Calculated properties

clean TiN(100), reaction Mo(cht)(CO)3 → C10H7MoO3* + H* (by C-H scission, on the surface's metal atoms; Mo(cht)(CO)3 = tricarbonyl(cycloheptatriene)molybdenum) at a full inhibitor layer of butanethiol (bound by BuSH → C4H9S* + ½ H2; 5.6 per nm²), in-plane cell area 1.78 nm² by rev-vdW-DF2//r²SCAN+rVV10 (remark: not checked against measurements; from a constrained structure, not a true saddle; other bonds change too; the inhibitors move aside, over an unknown barrier; the reference layer relaxed to a lower form) => TS energy relative to separated reactants 6.87 eV, increase in TS energy caused by the inhibitor, relative to the uninhibited surface, each at its best site 7.03 eV
the reaction N2* → 2 N* on Si-terminated tetragonal WSi2(112) by RPBE//rev-vdW-DF2 (remark: the surface itself rearranges) => energy barrier for the surface reaction from the adsorbed initial state 1.62 eV, transition-state energy referenced to the vapour-phase reactant 1.68 eV
self-trapped-hole peroxide state (q = +2) in amorphous Ga2O3, mean of sites at the valence band edge, Fermi level at the conduction band edge, with respect to the perfect film by DD-PBE0 (remark: a learned potential made the glass; not checked against measurements, and a related check on crystals missed) => formation energy of the defect in the +2 charge state 5.95 eV
the gas-phase protolysis CrO2Cl2 + HCOOH → CrO2(HCOO)Cl + HCl by PW6B95-D3(BJ)//ωB97X-D3(BJ) (remark: the same calculation in ωB97M-V missed its lab check on transition metals' reaction enthalpies) => heat of reaction ΔH at 298 K 39.7 kJ mol⁻¹